r2SCAN meta-GGA run on Sc2CoAl (space group P4/mmm) finished: bulk modulus = 85 GPa
r2SCAN meta-GGA run on Co-Cu compound Co7Cu (space group No. 225) finished: density = 9.076 g/cm³, mean distance to the nearest neighbour = 2.488 Å, lattice constant a = 7.037 Å, mean distance from the Co site to its 12 nearest neighbours = 2.488 Å